Computed values

LaZn13 in Fm-3c by r2SCAN meta-GGA => net magnetic moment 0.00 μB/atom
rhombohedral tantalum niobium sulfide TaNbS4 in R3m by optB86b-vdW => net magnetic moment 0.00 μB/atom
BaRh3Ge2 in P6/mmm by r2SCAN meta-GGA => net magnetic moment 0.00 μB/atom
trigonal barium tin bromide Ba9Sn5Br16 in P3m1 by r2SCAN meta-GGA => net magnetic moment 0.00 μB/atom
orthorhombic Al4 As2 S3 in Pca2_1 by r2SCAN meta-GGA => net magnetic moment 0.00 μB/atom
hexagonal KCu2Au3 intermetallic in P6/mmm by r2SCAN meta-GGA => net magnetic moment 0.00 μB/atom
cubic sodium bismuth selenide Na3BiSe3 in P2_13 by r²SCAN+rVV10 => net magnetic moment 0.00 μB/atom
orthorhombic vanadium tungsten oxide VWO5 in Pnma by r²SCAN+U => net magnetic moment 0.00 μB/atom
cubic Fe1 Po1 Zr1 in F-43m by r2SCAN meta-GGA => net magnetic moment 0.00 μB/atom
tetragonal dysprosium nickel copper silicide Dy2NiCu3Si4 in P-4m2 by r2SCAN meta-GGA (remark: 4f moments left out) => net magnetic moment 0.00 μB/atom
cubic Pt3Ga7 intermetallic in Im-3m by r2SCAN meta-GGA => net magnetic moment 0.00 μB/atom
tetragonal zinc gallium tin phosphide ZnGa2SnP4 in I-4 by r²SCANh => net magnetic moment 0.00 μB/atom
trigonal lutetium scandium molybdenum carbide LuSc3Mo4C8 in P-3m1 by r2SCAN meta-GGA => net magnetic moment 0.00 μB/atom
monoclinic magnesium tungsten oxide MgWO4 in C2 by r²SCANh => net magnetic moment 0.00 μB/atom
SrMg3Ag2 in P6/mmm by r2SCAN meta-GGA => net magnetic moment 0.00 μB/atom
ScSnS3 in P3112 by r2SCAN meta-GGA => net magnetic moment 0.00 μB/atom